| crystal | symmetry | system | theory | remark | A$_{iso}$(⁶⁹Ga) [MHz] | Ga-69 dipolar hyperfine constant A$_{dip}$ (A∥ = A$_{iso}$ + 2A_dip) [MHz] |
|---|---|---|---|---|---|---|
| β-Ga2O3 | C2/m | Mo on Ga's site, charge 0, spin 3/2, on the Ga site with 6 O at a mean 2.00 Å, about Cs symmetry, nucleus: Ga with 6 O at 1.93 to 2.09 Å, 3.12 Å from the atom with the most spin, mean of 2 alike | HSE06 hybrid DFT | the isotropic part lacks core polarization | 34.2 | 0.78 |
| wurtzite GaN | P6$_{3}$mc, no. 186 | lithium-vacancy pair (Li$_{Ga}$–V$_{N}$), charge 0, spin 1/2, about Cs symmetry, nucleus: Ga with 3 N at 1.90 to 1.91 Å, with the most spin, mean of 2 alike | r2SCAN on HSE06 geometries | this charge is never the stable one; the isotropic part lacks core polarization; in a test radical the isotropic part was over 25% off the all-electron value | 215 | 37.7 |